First-principles data

Formula	Symmetry	Method	Remark	Result
TaCoAs	P-62m	r²SCAN	-	Fermi-level DOS including spin-orbit effects 0.70 per eV per atom
tetragonal Zr2TaAl2 intermetallic	P4/mbm	r²SCAN	-	ρλ product along the least favorable axis 22.0 ×10⁻¹⁶ Ω m²
orthorhombic BPI3Br3	Pnma	r2SCAN+rVV10	-	shortest B–Br bond length 1.99 Å; shortest B–P bond length 2.01 Å; shortest P–I bond length 2.41 Å
hexagonal LiErSn intermetallic	P63mc	r²SCAN	4f levels left out	calculated energy gap 0.00 eV
trigonal protactinium cobalt phosphide PaCoP	P-3m1	r²SCAN	-	ρλ product along the least favorable axis 34.6 ×10⁻¹⁶ Ω m²
orthorhombic Fr2MnPo2	Ibam	r2SCAN+rVV10	-	electron effective mass for density of states calculations 0.21 m_e; NC (300 K) 2.4e+18 per cm³; separation between the lowest conduction band and the next one of the same spin 0.90 eV; hole effective mass mh* 3.8 m_e; mdh* 6.1 m_e; effective density of states in the valence band at 300 K 3.8e+20 per cm³
orthorhombic barium aluminum telluride BaAl2Te4	Cccm	r2SCAN+rVV10	-	single-crystal elastic constant C44 11.4 GPa; single-crystal elastic constant C55 15.1 GPa; single-crystal elastic constant C66 20.4 GPa
NiPd3	P63/mmc	r²SCAN	-	magnetization M 0.53 μB per atom